Simulation summary

Q: What does r2SCAN+rVV10 give for Nb(110)/ZrO2(001) (tetragonal zirconia structure) (remark: this method failed a lab check: a work of adhesion's change between two substrates)?
A: The ideal work of separation is 2.57 J/m2, the adhesion energy Wad (capped at twice the metal's surface energy) is 2.57 J/m2 and the equilibrium wetting angle θeq is 87.9 °.